First-principles data

We ran HSE06 on Li3CeNp2Se6 [C2/m] and found that its calculated Eg (direct) is 1.74 eV.